When the O atom (of those within 4 Å) whose 1s level changes most at an O vacancy (charge 0) in InGaZnO4 (amorphous) is calculated with r²SCAN (remark: such values missed their lab check; a learned potential made the glass; some sites may ionize in a larger cell; some sites include a lasting rearrangement of the glass), the average magnitude of C_Q = e²qQ/h for ¹⁷O over the 6 sites with a bonding environment of 2 In and 1 Ga is 4.24 MHz, the size of the quadrupole coupling C_Q of ¹⁷O (mean over the 8 sites where it's bonded to 2 In, 1 Ga and 1 Zn) is 3.05 MHz, the average magnitude of C_Q = e²qQ/h for ¹⁷O over the 3 sites with a bonding environment of 2 In and 2 Zn is 2.61 MHz, the average magnitude of C_Q = e²qQ/h for ¹⁷O over the 3 sites with a bonding environment of 3 In and 1 Ga is 2.62 MHz, the average magnitude of C_Q = e²qQ/h for ¹⁷O over the 4 sites with a bonding environment of 1 In and 2 Ga is 5.11 MHz and the size of the quadrupole coupling C_Q of ¹⁷O (mean over the 7 sites where it's bonded to 1 In, 1 Ga and 1 Zn) is 4.70 MHz.
When CH3CH2CH2 adsorbed on the Cu (111) facet is calculated with r2SCAN+rVV10//rev-vdW-DF2 (remark: the same calculation in rev-vdW-DF2 missed its lab check), the formation energy with CH4(g) and H2(g) as reference states is 2.19 eV.
When Mo(C6H6)2 adsorbed on a full inhibitor layer of (dimethylamino)trimethylsilane (bound by SiMe3(NMe2) → SiC5H14N* + ½ H2; 2.0 per nm²), less one molecule per cell, on bare Mo(110) (1.54 nm² cell) is calculated with optB88-vdW//r2SCAN+rVV10 (remark: not checked against measurements; a structure isn't fully relaxed), the E_ads of the molecule (negative = bound) is -2.75 eV.
When the band of the umbrella of CH3 bonded to O (mixed with the C-C stretch of CH bonded to two C; one mode per cell) at the reacting site after the step O-H* + Hf(MeCp)2Me(OMe) → O-Hf(MeCp)2(OMe)* + CH4 on hydroxylated alpha-Al2O3 (0001) carrying 15.3 × 10¹⁴ bridging OH/cm² (lateral cell size 1.4 nm²) is calculated with rev-vdW-DF2 (remark: such values missed their lab check in r2SCAN+rVV10; the product may have lower forms), the ω_harm is 1421 cm^-1.
When monoclinic (P21/c) Hf0.5Zr0.5O2 with Ti on 6.25% of the cation sites (clamped to the polar phase's (001) plane at 0% biaxial strain, in its own lowest orientation, one quasi-random Hf15Zr15Ti2O64 cell) is calculated with GGA-PBEsol (remark: not checked against measurements), the calculated energy gap (counting any defect levels) is 3.07 eV.
We ran r2SCAN+rVV10//rev-vdW-DF2 on the reaction cyclo[C(CH2CH3)(O)CHCHCHCH]* → (EtCp)* + O* on Ru(10-15) (remark: not checked against measurements) and found that its ΔE_rxn (species adsorbed separately) is -1.44 eV.
When the W–F complex (W_Hf–F_O) in HfZrO4 (space group Pc) (atomically ordered alloy, global-minimum geometry for each charge state q) is calculated with r²SCAN (remark: the supercell may bias an open shell's anisotropy; not checked against measurements), the lowest principal elastic dipole moment at charge -1 and EF = Ev (positive sign: defect expands the lattice) is 2.8 eV, the elastic dipole tensor, middle principal component, q = -1, EF at VBM, positive if the defect expands the lattice is 7.1 eV and the P_max(q = -1, EF = E_VBM), largest eigenvalue of the elastic dipole tensor (positive = expansion) is 10.9 eV.
We ran HSE on B2 ScRh (space group Pm-3m) (r2SCAN structure) and found that its ⟨vF⟩ is 8.33 ×10⁵ m/s.
We ran r2SCAN+rVV10 on Zr(OEt)4 adsorbed on α-cristobalite SiO2(101) with 4.9 single silanols per nm² (coverage 0.61 per nm², intact) and found that its E_def(surface) is 0.27 eV, its adsorbate strain energy (distortion/interaction analysis) is 0.54 eV, its interaction energy between the distorted adsorbate and distorted surface is -2.34 eV and its ΔEc,nl on adsorption (nonlocal dispersion term) is -0.61 eV.
We ran RPBE on r2SCAN geometries on a neutral vacancy on the Ta sublattice in TaC (space group Fm-3m) (chemical potentials bounded by the elemental phases or spontaneous vacancy formation, competing compounds not considered) (remark: not checked against measurements) and found that its defect formation energy (Ta-rich) is 2.48 eV and its defect formation energy (C-rich) is 2.07 eV.
We ran HSE06-D3(BJ)//r2SCAN+rVV10 on the ligand transfer F* + Hhfac → hfac* + HF, which hands hfac to a top Hf atom (originally bonded to 5 F and 3 O) on fluorinated monoclinic HfO2(-111) surface at a F coverage of 18.3 nm⁻² (lateral cell area of 1.31 nm²) (remark: not checked against measurements; the starting site has a lower form; the surface is metastable, as it has a lower form) and found that its adsorption energy E_ads prior to reaction, with negative values for exothermic adsorption is -0.79 eV, its E_rxn, isolated reactants to isolated products is -0.22 eV and its reaction energy with products still adsorbed, relative to the separated reactants is -0.21 eV.
When the reaction CCHCHCHCHO* → CCHCHCHCO* + H* on Rh(211) is calculated with harmonic transition-state theory on optB88-vdW//rev-vdW-DF2 (remark: the same calculation in rev-vdW-DF2 missed its lab check on barriers), the log10 of the forward rate coefficient in s⁻¹ at 200 °C is 7.8, the log10 of the forward rate coefficient in s⁻¹ at 300 °C is 8.8, the log10 of the forward rate coefficient in s⁻¹ at 400 °C is 9.4 and the log10 kb (s⁻¹ per site, unit coverages) at 300 °C is 5.1.
We ran rev-vdW-DF2//r2SCAN+rVV10 on tricarbonyl(cycloheptatriene)molybdenum adsorbed on a full inhibitor layer of acetylacetone (enol) (bound by Hacac + NH2* → C5H7O2* + NH3; 3.4 per nm²) on amorphous Si3N4 surface with 4.3 NH2 nm⁻² and 4.3 NH nm⁻² (lateral cell area: 1.16 nm²) (remark: not checked against measurements; one patch of a glass that a learned potential made; the slab has a lower form) and found that its E_ads of the molecule (negative = bound) is -0.58 eV.
We ran PBEsol on r2SCAN+rVV10 geometries on a t-HfO2 (101) slab in vacuum (P42/nmc, 6 cation layers) (Miller indices based on a 3.6 × 3.6 × 5.2 Å unit cell, unpassivated, 2 Dy_Hf + 1 V_O per 45 Å² cell, Dy in the first subsurface cation layer) (remark: not checked against measurements; the doped film is only metastable) and found that its solution energy (taking up bixbyite Dy2O3 and giving off monoclinic HfO2) is -0.707 eV per Dy and its Δ(E_vac,near − E_vac,far) on doping (faces near to and far from the dopants) is -1.04 eV.
When the gas-phase reaction Ru(EtCp)(dmpd) + Si(OH)(NH2)3 → Ru(OSi(NH2)3)(EtCp) + Hdmpd (second reactant: a molecular model of a silanol on nitride; surface modeled: silicon nitride; Hdmpd: 2,4-dimethyl-1,3-pentadiene, dmpd: 2,4-dimethylpentadienyl) is calculated with ωB97X-D3(BJ) (remark: the new group bends back onto the metal, which a surface may not allow), the reaction entropy ΔSr (298 K, 1 bar) is 35.1 J/(mol K) and the ΣZPE(products) − ΣZPE(reactants) is -2.7 kJ/mol.
We ran r2SCAN ΔSCF on r2SCAN+rVV10 geometries on a Cl atom (in Cl2P; bonded to P) of reacted PCl3 (split into Cl2P (on Ni and Si) and Cl (on Si)) on bare (010) surface of NiSi (space group Pnma, b < a and b < c) (surface coverage 0.89 nm⁻²) (remark: its lab check passed, but had no case like this; the thin slab distorts; the surface is metastable, as it has a lower form; other products may be lower) and found that its Cl 2p3/2 binding energy (referenced to the Fermi level, calibrated to one measured line) is 199.05 eV.
When a Zn atom (bonded to 4 O; 3.87 Å from the defect) at an O vacancy holding one H (charge +1; as H on metal; the missing O was bonded to 4 Zn; nearest metals Zn at 1.8 Å, Zn at 1.9 Å, Zn at 1.9 Å, Zn at 2.7 Å and Ga at 3.8 Å) in amorphous Ga-Zn-O with Ga:Zn = 1:5 is calculated with r²SCAN (remark: not checked against measurements; a learned potential made the glass; without the cell's charged background, about 0.2 eV higher per unit of positive charge; with the core hole its sign may differ), the initial-state Zn 1s core-level binding energy shift relative to the Zn average in the defect-free film is 0.11 eV and the defect-induced initial-state shift in the Zn 1s binding energy of the same atom is 0.01 eV.
When La/Ta co-substituted Pca2₁ Hf0.5Zr0.5O2 (La on 6.25% of cation sites, Ta on 6.25% of cation sites) (relaxed lattice parameters and positions (zero stress), one Hf14Zr14La2Ta2O64 SQS, no configurational averaging) is calculated with r2SCAN+rVV10, the εr^S (static, mean) is 24.8, the low-frequency dielectric constant along [100], the long axis, at constant strain is 21.5, the ε22(0), electronic plus ionic, at fixed strain is 27.1 and the static dielectric constant along the polar c axis at fixed strain is 25.7.
We ran scalar-relativistic r2SCAN on an isolated neutral Fe–Ru atom pair (lowest of the calculated electronic states) and found that its energy difference ΔE between the second-lowest and lowest electronic configurations found at a separation of 0.7 Å is 0.76 eV, its energy difference ΔE between the second-lowest and lowest electronic configurations found at a separation of 0.8 Å is 0.71 eV, its energy difference ΔE between the second-lowest and lowest electronic configurations found at a separation of 0.9 Å is 0.33 eV, its energy difference ΔE between the second-lowest and lowest electronic configurations found at a separation of 1 Å is 0.18 eV, its energy difference ΔE between the second-lowest and lowest electronic configurations found at a separation of 1.1 Å is 0.01 eV and its energy difference ΔE between the second-lowest and lowest electronic configurations found at a separation of 1.2 Å is 0.08 eV.
We ran r²SCAN on interstitial Cl in Os2Al3 (space group I4/mmm) (remark: not checked against measurements) and found that its relative formation energy of Cl (most stable site = 0) under extreme Os-rich conditions, at which a native defect forms at no energy cost is 2.31 eV, its relative formation energy of Cl (most stable site = 0) under extreme Al-rich conditions, at which a native defect forms at no energy cost is 2.20 eV and its formation energy above that of the most favorable Cl site, for chemical potentials at the middle of their allowed range is 1.79 eV.
We ran HSE on Se atom occupying the N lattice site of a freestanding h-BN single layer (remark: the conduction band edge is a weakly bound state; such values missed their lab check) and found that its trap depth Ec − Et (+1/0) is 2.57 eV and its trap depth Ec − Et (0/-1) is 1.17 eV.
When Ir(hfac)(CO) adsorbed on Ir(111) (hfac: hexafluoroacetylacetonate) is calculated with r2SCAN+rVV10//rev-vdW-DF2 (remark: the same calculation in rev-vdW-DF2 missed its lab check), the E_f [Ir(s)/CH4(g)/H2O(g)/HF(g)/H2(g) references] is 11.03 eV.
When Ti3Rh2In3 (space group P-62m) (at the r2SCAN equilibrium geometry) is calculated with GGA-PBEsol, the ballistic conductance per unit area across the (0001) plane is 0.393 ×10¹⁵ S/m², the ballistic conductance per unit area across the (10-10) plane is 0.221 ×10¹⁵ S/m², the ballistic conductance per unit area across the (11-20) plane is 0.218 ×10¹⁵ S/m² and the ballistic conductance per unit area across the (10-11) plane is 0.368 ×10¹⁵ S/m².
When a hydroxyl's O at an O vacancy holding two H (charge +2) in amorphous In-Zn oxide (In:Zn = 1:3) is calculated with LAK ΔSCF on r2SCAN geometries (remark: a learned potential made the glass), the 1σ spread of the O 1s core-level binding-energy shift over 4 sites is 0.13 eV.
When the aqueous cleavage of the Ge-O bond of Ge(OH)3-OSi(OH)3 (a cluster model of SiGe's oxide) by HF2⁻ (3 further explicit waters, etchant at 1 mol/L, associative path) is calculated with ωB97M-V/SMD//B3LYP-D4 (remark: this method missed its lab check), the gas-phase electronic component of the free-energy barrier at 25 °C is 47.5 kJ/mol, the continuum solvation contribution to ΔG‡ at 25 °C is -15.1 kJ/mol, the zero-point energy contribution to the Gibbs free energy of activation at 25 °C is -5.7 kJ/mol, the thermal enthalpy component of the free energy barrier at 25 °C is -3.2 kJ/mol and the −TΔS contribution to ΔG‡ at 25 °C is 6.9 kJ/mol.
We ran r2SCAN+rVV10 on the Ruddlesden-Popper form of Ca2HfO4 ((001)-oriented film, -2% in-plane biaxial strain, Pbca phase, ideal RP cell axes, a ≤ b) (remark: not checked against measurements) and found that its unit-cell edge length a is 3.938 angstrom, its unit cell parameter b is 3.938 angstrom, its lattice constant c is 12.068 angstrom, its volume per f.u. is 93.58 Å3 and its average bond angle at the anions bridging octahedra is 146.2 degrees.
We ran r²SCAN on interstitial H at the metastable form of the coincidence interface of NiAl(110) with N-terminated wurtzite AlN(000-1) (solute at the most stable interstitial site, one per 0.93 nm², 8:11 coincidence cell, 12.4° rotation, AlN strained by 3.7% and -2.7%) (remark: not checked against measurements; an idealized interface, with no sites tried inside the AlN; the clean interface may be only metastable) and found that its interstitial segregation energy with respect to bulk NiAl (negative if segregation is exothermic) is -0.79 eV.
We ran r²SCAN on a vacancy on the Y sublattice in cubic Y2O3 (most stable configuration of each charge state) (remark: not checked against measurements) and found that its lowest principal elastic dipole moment at charge -3 and EF = Ev (positive sign: defect expands the lattice) is 8.9 eV, its elastic dipole tensor, middle principal component, q = -3, EF at VBM, positive if the defect expands the lattice is 8.9 eV and its P_max(q = -3, EF = E_VBM), largest eigenvalue of the elastic dipole tensor (positive = expansion) is 20.0 eV.
When an H atom (of a hydroxyl; nearest O at 0.968 and 2.62 Å; its O has Zn at 2.06 Å (which has 3 O), In at 2.27 Å (6 O), In at 2.34 Å (6 O)) at interstitial H (charge -1; as a hydroxyl; nearest metals Zn at 2.3 Å, In at 2.6 Å, Ga at 2.7 Å, In at 2.8 Å and Ga at 2.8 Å) in amorphous 1:1:4 indium-gallium-zinc oxide is calculated with r²SCAN (remark: such values missed their lab check, which had only other elements; a learned potential made the glass; it may ionize in a larger cell; metals trap two of the electrons, and in HSE06 such forms are almost never as stable as charge +1), the ²H quadrupolar coupling constant (C_Q) is 0.295 MHz and the electric field gradient asymmetry parameter is 0.02.
When defect complex of Si_In and H near the interface of amorphous HfO2 on amorphous In2O3 (z = 3.1 Å into amorphous In2O3, with z = 0 at interface 1) is calculated with r²SCAN (remark: one site in one model; this method missed its lab check), the O–H separation at charge state +4 is 0.978 angstrom, the harmonic O-H stretch frequency at charge +4 is 3519 cm^-1, the O-H stretch wavenumber with anharmonic correction, charge +4 is 3291 cm^-1, the harmonic O–deuterium stretch wavenumber, q = +4 is 2562 cm^-1 and the anharmonic fundamental O–²H stretch wavenumber, charge state +4 is 2441 cm^-1.
When single Pb atom on defective monolayer h-BN (free-standing, 4-atom vacancy: one N and its three first neighbours) (at its adsorption site) is calculated with r2SCAN+rVV10, the Bader charge on the Pb atom is 1.23 e, the site-projected moment of Pb (Hirshfeld scheme) is 0.00 Bohr magnetons, the total spin moment of the cell is 0 Bohr magnetons and the minimum Pb–N separation is 2.19 angstrom.
When the initial uptake of bis(ethylcyclopentadienyl)ruthenium with no inhibitor on TiN(111), with a full layer of NH in the places of the next N versus methylated amorphous SiO2 (a model of SiOCH), with 2.8 Si-CH3 and 1.4 OH per nm² (precursor supplied at 10 Pa) is calculated with transition-state theory on r2SCAN+rVV10 (no better than guessing on published processes) (remark: this method missed its lab check on sticking probabilities; first steps on ideal surfaces, not a film's selectivity; one patch of a glass that a learned potential made; the slab may have a lower form; this approach missed its lab check on selectivity; uptake on NH-covered TiN may be too low; uptake on SiOCH may be too high), the log10 of the uptake rate on NH-covered TiN over that on SiOCH (250 °C) is -6.0 and the log10 of the uptake rate on NH-covered TiN over that on SiOCH (350 °C) is -5.7.